Computed values

## SnMgSSe (R3m), (112̄0) surface plane, 7.8 Å thick layer
vdW-DF2 results
E_vac − E_VBM: 4.77 eV

## W₂Nb₂SSe₇ (Pm)
rev-vdW-DF2 results
remark: doubtful: it includes the strain energy of another functional's geometry
E_f: -0.72 eV atom⁻¹

## hexagonal-diamond Ge (P63/mmc), (11-20) surface, 6.0 Å film, hydrogen-capped
GGA-PBEsol results
E_vac − E_VBM: 4.96 eV

## V₂Mo₂S₅Se₃ (P3m1), As_Se (site 2 of 3), x_As = 11.1%
PBE+D3(BJ) results
DOS within ~0.4 eV of EF: 0.392 states/eV per atom
spin polarisation near the Fermi level: -18.87 %
total magnetic moment per cell: 4.978 Bohr magnetons
maximum local spin moment: 0.766 Bohr magnetons

## TiZrSi₂ (Pmc2₁)
DFT-LDA results
DOS within ~0.2 eV of EF: 0.312 states/eV per atom

## Co₅Ge₂Si₃ (P4/mmm), (101) surface plane, 10.8 Å thick layer
MACE-MPA-0 (machine-learned potential) results
E_surf: 1.13 J/m2

## YCaAsS (P4/mmm), (110) surface plane, 5.7 Å thick layer
GGA-PBEsol results
E_surf: 0.64 J/m2

## alpha2-GaTi₃, (0001) surface plane, 16.1 Å thick layer
r²SCAN results
electron work function: 4.13 eV

## InSc₂YN₄ (Pmm2), Sc_Y⁰, +2% biaxial strain in the (001) plane of the ordered structure, 32-atom supercell, referenced to the pure elements
PET-OMat-S (machine-learned potential) results
energy of formation: -0.30 eV

## LuF₃ (lutetium fluoride) (P3̄m1), (112̄0) surface plane, 5.8 Å thick layer
GGA-PBE results
EA: 1.81 eV

## CdI2-type tin diselenide, two-dimensional (2D) nanosheet, N = 5 layers
PBE+D3(BJ) results
E_vac − E_VBM: 5.81 eV

## Hf2ZrCN (R3m)
SevenNet-0 (machine-learned potential) results
E_f: -1.14 eV atom⁻¹

## Ga₃In₃Se₄Te₂, two-dimensional (2D) nanosheet
r²SCAN results
reciprocal of the direction-averaged inverse hole effective mass: 0.317 m_0

## Al₆Cu₂Ru (P3̄m1)
RPBE results
DOS within ~0.2 eV of EF: 0.390 states/eV per atom

## Nb₂Li₁₆N₈O (R3̄), Cuᵢ⁰, 27-atom supercell, referenced to the pure elements
AM05 results
remark: doubtful: it includes the strain energy of another functional's geometry
energy of formation: 3.75 eV

## MoWSe₄ (P6̄m2), Wᵢ⁰, simulation box of 24 atoms
DFT-LDA results
calculated energy separation between the highest filled and lowest empty states: 0.000 eV